First-principles data

1. Mg2Mn3O8 in R-3m: r2SCAN+U average volume per atom 10.9 Å^3/atom